According to DFT-r2SCAN, ordered K<sub>0.5</sub>Na<sub>0.5</sub>TlO (Cm, #8) has a CBM effective mass of 0.41 m_0.

At the PBEsol+SOC level, MoFe4 (I4/mmm) shows a total magnetic moment per atom of 1.73 μB/atom.

According to DFT-r2SCAN, the (100) facet of MgRh<sub>2</sub>Ni (I-4m2, #119) (d<sub>slab</sub> = 3.7 Å) has a surface energy σ of 1.71 J/m^2.

At the DFT-HSE06 level, a manganese atom occupying a rhodium lattice site in KRhSe<sub>2</sub> (R3m, #160) (Mn doping level: 14.3%) shows a calculated widest gap in the density of states around E<sub>F</sub> of 0.923 eV, a calculated energy gap between occupied and unoccupied states of 0.418 eV, a cell spin magnetic moment of 4 μB and a largest atomic spin magnetic moment of 4.181 μB.

According to vdW-DF-cx, neutral interstitial lithium in YSc<sub>5</sub>InN<sub>7</sub> (Cm, #8) (28-atom supercell, referenced to the pure elements) (remark: doubtful: it includes the strain energy of another functional's geometry) has a ΔE<sub>f</sub> of 2.47 eV.

At the HSEsol level, a (100) film of SrScIn (about 7 Å thick (on the ordered crystal's own axes)) shows an electron work function of 3.44 eV.

At the HISS level, a neutral O vacancy (site 2 of 4) in Lu2ZnO4 (C2/m) (28-atom cell) shows a calculated widest gap in the density of states around E<sub>F</sub> of 3.112 eV and a calculated energy gap between occupied and unoccupied states of 3.112 eV.

At the r2SCAN+D4 level, a bismuth atom occupying a sulfur lattice site (next to 1 Sb) in a sheet of SbS<sub>2</sub> (1 in every 20 substituted) (remark: doubtful) shows an ionization potential of 4.67 eV.

At the DFT-r2SCAN level, the (001) facet of Mg<sub>8</sub>PdAu<sub>2</sub> (Immm, #71) (d<sub>slab</sub> = 18.7 Å) shows a surface energy σ of 0.98 J/m^2.

At the DFT-PBEsol level, Ti<sub>4</sub>CuZn (P4/mmm, #123) shows a second-order elastic constant C<sub>33</sub> of 148.9 GPa, a second-order elastic constant C<sub>44</sub> of 99.50 GPa, a polycrystalline Poisson's ratio ν (Hill average) of 0.336, a longitudinal wave velocity of the polycrystalline aggregate of 5.746 km/s, a v<sub>t</sub> (polycrystal) of 2.854 km/s and a Debye characteristic temperature from elastic data of 384.6 K.

At the DFT-r2SCAN level, the (11-20) facet of ScAl<sub>2</sub> (P6/mmm, #191) (d<sub>slab</sub> = 6.7 Å) shows a density of states within about 0.2 eV of the Fermi energy of 0.640 states/eV per atom.

At the optB88-vdW level, the (100) surface of TiTaCu (P4/nmm) (8.0 Å film) shows an electron work function of 3.80 eV.

At the DFT-PBEsol level, Pb substituting for Sn in ZrSnS3Se (Imm2) (1 in 4) shows a calculated energy gap between occupied and unoccupied states of 0.000 eV.

At the DFT-r2SCAN level, a boron atom occupying a germanium lattice site in kesterite CZGeS (1 in every 4 substituted) shows a lattice parameter a of 5.256 Å, a unit-cell edge length c of 10.39 Å, an average distance from the dopant site to its 4 nearest neighbors of 1.966 Å and a ΔV<sub>atom</sub>/V<sub>atom</sub> of -3.231 %.

According to DFT-HSE06, the (110) surface of Sc3BiTe2 (I4/mmm) (5.8 Å film) has an electron work function of 3.66 eV.

At the DFT-r2SCAN level, a copper atom occupying a manganese lattice site in Heusler Co<sub>2</sub>MnGa (Fm-3m, #225) (1 in every 8 substituted) shows a density of states within about 0.4 eV of the Fermi energy of 0.685 states/eV per atom, a DOS spin polarization near E<sub>F</sub> of -14.54 %, a cell spin magnetic moment of 37.51 μB and a largest atomic spin magnetic moment of 3.194 μB.

At the DFT-r2SCAN level, a tantalum atom occupying a hafnium lattice site in full-Heusler HfNi<sub>2</sub>Sn (Fm-3m, #225) (1 in every 8 substituted) shows a lattice parameter a of 6.218 Å, an average distance from the dopant site to its 8 nearest neighbors of 2.596 Å and a ΔV<sub>atom</sub>/V<sub>atom</sub> of -0.454 %.

According to B1WC, a selenium atom occupying a tellurium lattice site (next to 2 Pb and 4 Sn) in PbSnSTe (P1, #1) (1 in every 8 substituted) (remark: doubtful) has a calculated widest gap in the density of states around E<sub>F</sub> of 0.528 eV and a calculated energy gap between occupied and unoccupied states of 0.528 eV.

At the DFT-r2SCAN level, BaSr<sub>2</sub>Ca<sub>3</sub> (P4/mmm, #123) shows an average volume per atom of 51.1 Å^3/atom.

According to OFR2, a neutral titanium-on-molybdenum antisite in TiTaMo<sub>2</sub>Co<sub>12</sub> (P-6m2, #187) (48 atoms per supercell) has a density of states within about 0.4 eV of the Fermi energy of 0.986 states/eV per atom.

According to DFT-PBEsol, an iron atom occupying a gallium lattice site in rocksalt gallium mononitride (1 in every 27 substituted) has a calculated energy gap between occupied and unoccupied states of 0.000 eV.

At the N12 level, a slab model of the (101) surface of tantalum diarsenide (thickness of about 10 Å, with substitution of the outermost As by Si) shows an electron work function of 4.64 eV.

At the DFT-PBEsol level, a hafnium atom occupying an yttrium lattice site in double perovskite Ba<sub>2</sub>YOsO<sub>6</sub> (1 in every 4 substituted) (remark: not the ground state; doubtful: differences from other cells or methods may come from unequal k-meshes, smearings or other settings) shows a largest atomic spin magnetic moment of 1.090 μB.

According to DFT-PBEsol, P substituting for Se (site 2 of 3) in Zn5S2Se3 (Cm) (1 in 9) has an energy of substitution of 1.78 eV.

At the MS-PBEl level, SrCuO<sub>2</sub> (P2<sub>1</sub>/m, #11) shows a density of states within about 0.4 eV of the Fermi energy of 0.169 states/eV per atom.

At the r2SCAN+rVV10 level, the neutral fluorine vacancy (site 1 of 6) in BaRh<sub>2</sub>F<sub>12</sub> (P-1, #2) (30 atoms per supercell) shows a calculated energy gap between occupied and unoccupied states of 0.151 eV.

At the mBEEF level, YbCdSn (P-62m) shows a density of states within about 0.2 eV of the Fermi energy of 0.140 states/eV per atom.

At the HSEsol level, a 2D slab of manganese ditelluride (P-3m1, #164) (N = 3 layers) shows a total magnetic moment per atom of 1.03 μB/atom.

At the DFT-HSE06 level, a neutral V vacancy (next to 13 V and 1 Zn) in V8Zn (I4/mmm) (27-atom cell, Zn-rich) (remark: doubtful: it includes the strain energy of another functional's geometry) shows a ΔE<sub>f</sub> of 2.68 eV.

At the MACE-MPA-0 (machine-learned potential) level, K<sub>2</sub>ZrCl<sub>4</sub>Br<sub>2</sub> (I4/m, #87) shows a formation energy from the elements of -1.97 eV per atom.

At the PET-OMAD-S (machine-learned potential) level, MgTl<sub>2</sub>SiTe<sub>4</sub> (I-42m, #121) shows an isotropic shear modulus μ (Hill approximation) of 11.37 GPa, an aggregate Young's modulus Y (VRH) of 29.21 GPa, a second-order elastic constant C<sub>11</sub> of 33.69 GPa, a second-order elastic constant C<sub>12</sub> of 12.88 GPa, a second-order elastic constant C<sub>13</sub> of 16.05 GPa and a second-order elastic constant C<sub>33</sub> of 51.60 GPa.

According to SCAN+rVV10, the (110) facet of ScSbSe (P4/nmm, #129) (d<sub>slab</sub> = 5.4 Å) has an electron work function of 3.51 eV.